Compound; Symmetry; Case; Functional; Remark; Result
Cs4 S1 Te1; No. 123; (101) surface plane; r2SCAN meta-GGA; -; surface energy 0.13 J/m²
B2 Be1 Fe1 Ni4 Sc2; No. 127; -; a learned potential, on a structure that the potential relaxed and DFT didn't; -; "volume by a learned potential, on a structure that it relaxed and DFT didn't 10.89 Å³ per atom; formation energy by a learned potential, on a structure that it relaxed and DFT didn't -0.443 eV per atom; energy above rivals by a learned potential, on a structure that it relaxed and DFT didn't 102 meV per atom"
B3 N6 Ra4 Rb1; No. 229; -; HSE06 hybrid DFT; -; calculated band gap 2.42 eV
C1 Cr3 Ge1; No. 63; -; r2SCAN meta-GGA; -; net magnetic moment 0.00 μB per atom
Be1 F6 Mn1; No. 14; -; r2SCAN meta-GGA; the magnetic order is undecided; net magnetic moment 0.38 μB per atom
CsRbCu4F12; P21; -; r2SCAN+rVV10; -; "density 4.59 g/cm³; energy above competing phases -2 meV/atom; cohesive energy 3.76 eV/atom"
In2 Pt2 Te5; No. 156; -; r2SCAN+rVV10; -; volume 27.8 Å³ per atom
PaSc3Ir3PtSb3Te; R3m; (10-11) surface; r2SCAN meta-GGA; may be polar; surface energy 1.24 J/m²